First-principles data

an SnS-type monolayer of SnTe, at +4% strain along the zigzag axis with the other axis held, uniform polarization reversal at fixed lattice, s is the path length over all atoms by r²SCAN+rVV10 (remark: not checked against measurements) => energy relative to the start at s = 0.07 Å 0.6 meV per 4-atom cell, energy relative to the start at s = 0.13 Å 1.3 meV per 4-atom cell, energy relative to the start at s = 0.23 Å -2.1 meV per 4-atom cell, energy relative to the start at s = 0.33 Å -10.3 meV per 4-atom cell, energy relative to the start at s = 0.43 Å -15.7 meV per 4-atom cell